When YZrIn (I4mm) is calculated with r2SCAN, the electronic density of states near the Fermi level (within about 0.2 eV) is 0.714 states/eV per atom, the Fermi-surface average of vF is 3.796 10⁵ m/s, the free-carrier plasma energy averaged over all directions is 3.694 eV, the in-plane Drude plasma frequency is 4.167 eV, the ħω_p,c is 2.493 eV and the ρ0λ averaged over transport directions is 16.75 10⁻¹⁶ Ω m².